Simulation summary

## hexagonal AlTaTi2C2 in P63/mmc, #194
DFT-r2SCAN results
cell volume per atom: 13 Å3/atom

## KCaBr3 in Cmcm
r2SCAN+rVV10 results
density ρ: 3.37 g cm⁻³
ΔE vs. competing phases: -19 meV atom⁻¹
E_coh per atom: 3.71 eV atom⁻¹

## rhombohedral Tl2Li5 in R-3m, #166
DFT-r2SCAN results
net spin moment: 0.0 μ_B/atom

## cubic Hg3IrK in Pm-3m, #221
DFT-r2SCAN results
density ρ: 9.52 g cm⁻³
ΔE vs. competing phases: 113 meV atom⁻¹
E_coh per atom: 1.97 eV atom⁻¹
total DOS at the Fermi energy: 0.27 per eV per atom

## tetragonal Zn4CsSb3 in P4/mmm, #123
DFT-r2SCAN results
cell volume per atom: 28 Å3/atom

## AgBi2O2I3 in P4/nmm
DFT-HSE06 results
computed VBM–CBM gap: 1.4 eV

## tetragonal BeCaPF in P4/nmm, #129
DFT-r2SCAN results
net spin moment: 0.0 μ_B/atom

## orthorhombic GaTeI in Pmn21, #31
DFT-PBE results
density ρ: 4.50 g cm⁻³
E_coh per atom: 2.55 eV atom⁻¹
experiment: GaTeI (phase not stated): density = 4.75 g/cm³

## KNi2TeO6 in Ama2
r2SCAN+rVV10 results
computed minimum direct energy gap: 0.60 eV

## trigonal Mo3TlO8 in P-3m1, #164
DFT-HSE06 results
computed minimum direct energy gap: 2.06 eV

## cubic ZnTi6Ge in Fm-3m, #225
DFT-r2SCAN results
formation enthalpy: -0.3 eV atom⁻¹

## monoclinic Fe2LuO4 in Pm, #6
r2SCAN+U results
formation enthalpy: -2.4 eV atom⁻¹

## LuRu2In in Fm-3m
DFT-r2SCAN results
net spin moment: 0.1 μ_B/atom

## orthorhombic Pt3Y4As4 in Imm2, #44
DFT-PBE results
formation enthalpy: -1.2 eV atom⁻¹

## hexagonal Pt2CeB in P6222, #180
DFT-r2SCAN results
formation enthalpy: -1.0 eV atom⁻¹

## tetragonal Os2CaLi2O7 in I4/mmm, #139
DFT-r2SCAN results
net spin moment: 0.0 μ_B/atom